compound; case; functional; remark; result
ZnF2(ads) → ZnF(ads) + F(ads) on the Rh(111) surface; -; harmonic transition-state theory on RPBE//rev-vdW-DF2; -; "log10 of the forward rate constant in s⁻¹ at 200 °C 10.8; log10 of the forward rate constant in s⁻¹ at 300 °C 11.2; log10 of the forward rate constant in s⁻¹ at 400 °C 11.4; log10 of the reverse reaction rate per site in s⁻¹ at unit coverages and 300 °C 11.3; log10 γ at 300 °C, γ = reaction probability per gas-surface collision 0.0"
CH3O(ads) → CH3(ads) + O(ads) on the Ni(111) surface; -; harmonic transition-state theory on RPBE//rev-vdW-DF2; -; "log10 of the forward rate constant in s⁻¹ at 200 °C -0.9; log10 of the forward rate constant in s⁻¹ at 300 °C 1.6; log10 of the forward rate constant in s⁻¹ at 400 °C 3.3; log10 of the reverse reaction rate per site in s⁻¹ at unit coverages and 300 °C -0.1"
formation of CH2NH2* and H* from adsorbed CH3NH2 on (010)-oriented ScSi with Sc/Si surface termination (Miller indices for c < a < b); -; harmonic transition-state theory on optB88-vdW//rev-vdW-DF2; "the same calculation in rev-vdW-DF2 missed its lab check on barriers; the program warned about an electronic state"; "log10 of the forward rate constant in s⁻¹ at 200 °C 1.0; log10 of the forward rate constant in s⁻¹ at 300 °C 2.9; log10 of the forward rate constant in s⁻¹ at 400 °C 4.2"
MoF6* + H* → MoF5* + HF* on Mo(321) predosed to 10.8 H per nm²; A = 1.11 nm²; harmonic transition-state theory on optB88-vdW//rev-vdW-DF2; "the same calculation in rev-vdW-DF2 missed its lab check on clean surfaces' barriers; an adsorbed state may be short-lived; a ligand has nearly left the adsorbed molecule; the barrier may be too low, as DFT didn't follow the whole path; only an estimate, as no saddle converged; may be too fast, as any rise to the separated fragments isn't counted"; "200 °C forward rate constant per site at unit coverages, log10(k/s⁻¹) -2.4; 300 °C forward rate constant per site at unit coverages, log10(k/s⁻¹) 0.5; 400 °C forward rate constant per site at unit coverages, log10(k/s⁻¹) 2.5"
elementary step CH3CN* + O* → CH2CN* + OH* on W(110); -; harmonic transition-state theory on optB88-vdW//rev-vdW-DF2; the same calculation in rev-vdW-DF2 missed its lab check on barriers; "200 °C forward rate constant per site at unit coverages, log10(k/s⁻¹) -6.6; 300 °C forward rate constant per site at unit coverages, log10(k/s⁻¹) -3.2; 400 °C forward rate constant per site at unit coverages, log10(k/s⁻¹) -0.9; log10 of the reverse reaction rate per site in s⁻¹ at unit coverages and 300 °C 10.8"
the reaction Ru(acac)3* → Ru(CH3C(O)CHC(CH2)O)(acac)2* + H* on Ru(0001) precovered with 5.0 O per nm²; 1.59 nm² cell, acac: acetylacetonate; harmonic transition-state theory on optB88-vdW//rev-vdW-DF2; "the same calculation in rev-vdW-DF2 missed its lab check on clean surfaces' barriers; may be too fast, as any rise to the separated fragments isn't counted"; "log10 of the forward rate constant in s⁻¹ at 200 °C 11.4; log10 of the forward rate constant in s⁻¹ at 300 °C 11.6; log10 of the forward rate constant in s⁻¹ at 400 °C 11.8"
reaction Ti(CH3CH(CH2)CH3)Br3* + H* → TiBr3* + CH3CH(CH3)CH3* on Al-terminated γ-TiAl(110); -; harmonic transition-state theory on RPBE//rev-vdW-DF2; a much lower path may exist; "200 °C forward rate constant per site at unit coverages, log10(k/s⁻¹) 2.3; 300 °C forward rate constant per site at unit coverages, log10(k/s⁻¹) 4.3; 400 °C forward rate constant per site at unit coverages, log10(k/s⁻¹) 5.7"
the reaction Ta(HCl)NCl2* → TaNCl2* + HCl* on N-terminated ε-TaN(10-11); -; harmonic transition-state theory on optB88-vdW//rev-vdW-DF2; "the same calculation in rev-vdW-DF2 missed its lab check on barriers; freeing the products takes more than this barrier; no saddle was found on the path; a reactant or product has no intact minimum"; "log10 of the forward rate constant in s⁻¹ at 200 °C 12.9; log10 of the forward rate constant in s⁻¹ at 300 °C 13.0; log10 of the forward rate constant in s⁻¹ at 400 °C 13.1"
reaction CH2CH* → CH2C* + H* on Si-terminated ZrSi2(021) (axes c < a < b); -; harmonic transition-state theory on optB88-vdW//rev-vdW-DF2; the same calculation in rev-vdW-DF2 missed its lab check on barriers; "log10 of the forward rate constant in s⁻¹ at 200 °C 4.2; log10 of the forward rate constant in s⁻¹ at 300 °C 5.7; log10 of the forward rate constant in s⁻¹ at 400 °C 6.8; log10 of the reverse reaction rate per site in s⁻¹ at unit coverages and 300 °C 7.4"
fragmentation of surface-bound SiFN(CH3)2 into surface-bound N(CH3)2 and SiF on the silicon-terminated (10-11) face of MoSi2 in its hexagonal form; -; harmonic transition-state theory on optB88-vdW//rev-vdW-DF2; "the same calculation in rev-vdW-DF2 missed its lab check on barriers; no saddle was found on the path"; "log10 of the forward rate constant in s⁻¹ at 200 °C 8.5; log10 of the forward rate constant in s⁻¹ at 300 °C 9.5; log10 of the forward rate constant in s⁻¹ at 400 °C 10.3; log10 of the reverse reaction rate per site in s⁻¹ at unit coverages and 300 °C 9.6"
splitting of Al(CH3)2I* into Al(CH3)I* and CH3* on the Al3Ta(110) surface with aluminum as the outermost layer; -; harmonic transition-state theory on rev-vdW-DF2; "this method missed its lab check on barriers; no saddle was found on the path"; "log10 of the forward rate constant in s⁻¹ at 200 °C 12.0; log10 of the forward rate constant in s⁻¹ at 300 °C 12.5; log10 of the forward rate constant in s⁻¹ at 400 °C 12.9; log10 of the reverse reaction rate per site in s⁻¹ at unit coverages and 300 °C 13.1; log10 γ at 300 °C, γ = reaction probability per gas-surface collision 0.0"
the reaction cyclo[CCHCH2CH2CHCHCHCH]* → cyclo[CCHCH2CHCHCHCHCH]* + H* on Si-terminated IrSi(011) (axes b < a < c); -; harmonic transition-state theory on optB88-vdW//rev-vdW-DF2; the same calculation in rev-vdW-DF2 missed its lab check on barriers; "log10 of the forward rate constant in s⁻¹ at 200 °C 3.5; log10 of the forward rate constant in s⁻¹ at 300 °C 5.3; log10 of the forward rate constant in s⁻¹ at 400 °C 6.6; log10 of the reverse reaction rate per site in s⁻¹ at unit coverages and 300 °C 6.3"
elementary step MoO(NH3)Cl* → MoO(NH3)* + Cl* on β-Mo2N(001) (Mo/N termination); -; harmonic transition-state theory on RPBE//rev-vdW-DF2; -; "log10 of the forward rate constant in s⁻¹ at 200 °C 5.8; log10 of the forward rate constant in s⁻¹ at 300 °C 7.1; log10 of the forward rate constant in s⁻¹ at 400 °C 8.0; log10 of the reverse reaction rate per site in s⁻¹ at unit coverages and 300 °C 12.1"
SiClF* → SiF* + Cl* step on the Si-terminated PtSi(011) slab (axes b < a < c); -; harmonic transition-state theory on r2SCAN+rVV10//rev-vdW-DF2; the same calculation in rev-vdW-DF2 missed its lab check on barriers; "log10 of the forward rate constant in s⁻¹ at 200 °C 7.2; log10 of the forward rate constant in s⁻¹ at 300 °C 8.1; log10 of the forward rate constant in s⁻¹ at 400 °C 8.8; log10 of the reverse reaction rate per site in s⁻¹ at unit coverages and 300 °C 3.9"
the reaction SiCl2I2* → SiCl2I* + I* on Ni-terminated δ-Ni2Si(100) (axes b < a < c); -; harmonic transition-state theory on RPBE//rev-vdW-DF2; the barrier may be too low, as DFT didn't follow the whole path; "log10 of the forward rate constant in s⁻¹ at 200 °C 9.0; log10 of the forward rate constant in s⁻¹ at 300 °C 9.7; log10 of the forward rate constant in s⁻¹ at 400 °C 10.2; log10 γ at 300 °C, γ = reaction probability per gas-surface collision -3.8"
the reaction chain-C6* → CCCC* + C2* on Al/Ni-terminated NiAl(110); chain-C6: a chain of bare carbon atoms; harmonic transition-state theory on optB88-vdW//rev-vdW-DF2; the same calculation in rev-vdW-DF2 missed its lab check on barriers; "log10 of the forward rate constant in s⁻¹ at 200 °C -0.6; log10 of the forward rate constant in s⁻¹ at 300 °C 1.5; log10 of the forward rate constant in s⁻¹ at 400 °C 3.0; log10 of the reverse reaction rate per site in s⁻¹ at unit coverages and 300 °C 3.5"